Computed values

Formula	Space group	System	Method	Change in volume [%]
Ti5WRu4	P4/mmm	at 4 GPa	r2SCAN	-1.712
SbGaSe2Te	R3m, rhombohedral	at p = 8 GPa	r2SCAN+D3(BJ)	-12.85